Q: What does GAM give for a substitutional Zn impurity at the Al site (Zn(Al)) in 3C-AlN (1 out of 27)?
A: The substitution energy E_sub is 3.47 eV.

Q: What does DFT (PBEsol) give for a substitutional Ru impurity at the Pt site (Ru(Pt)) in fluorite-type In2Pt (1 out of 8) (remark: doubtful)?
A: The substitution energy E_sub is 1.82 eV.

Task: estimate the HSE06 hybrid DFT result for Bi substituting for Co in C15 NbCo2 in Fd-3m (1 in 16).
Answer: substitution energy E_sub 0.33 eV

Task: estimate the DFT (PBEsol) result for a substitutional Ta impurity at the Mo site (Ta(Mo)) in tetragonal MoVO5 in P4/n, No. 85 (1 out of 4).
Answer: substitution energy E_sub -2.61 eV

Q: What does PET-OMat-S (machine-learned potential) give for a substitutional Nb impurity at the Ti site (Nb(Ti)) in tetragonal W7Ti in P-4m2, No. 115 (1 out of 4)?
A: The substitution energy E_sub is 0.26 eV.

Task: estimate the r2SCAN meta-GGA result for a substitutional Ta impurity at the Y site (Ta(Y)) in B2 InY (1 out of 16).
Answer: substitution energy E_sub 3.06 eV

Q: What does r2SCAN meta-GGA give for a substitutional Ga impurity at the Al site (Ga(Al)) (site 1 of 3) in monoclinic HfAl6MgN8 in C2/m, No. 12 (1 out of 12)?
A: The substitution energy E_sub is 2.72 eV.

Task: estimate the PET-OMat-S (machine-learned potential) result for a substitutional Hf impurity at the Nb site (Hf(Nb)) (14-fold site) in trigonal Mo3W2Nb4 in P-3m1, No. 164 (1 out of 16).
Answer: substitution energy E_sub 0.23 eV